Simulation summary

[rev-vdW-DF2] the reaction cyclo[C(CH2CH3)(SiCl)CHCHCHCH]* → cyclo[C(CH2CH3)(Si)CHCHCHCH]* + Cl* on Ni/Si-terminated NiSi(111) (remark: the surface itself rearranges; the barrier may be too low, as DFT didn't follow the whole path): TS Si···Cl distance (bond cleavage) = 2.63 Å, transition-state imaginary-mode wavenumber with immobile slab atoms, sign dropped = 32 cm^-1, transition-state net Bader charge of the adsorbate = -1.28 e, ΔE_ZPE‡ for the forward reaction = -0.03 eV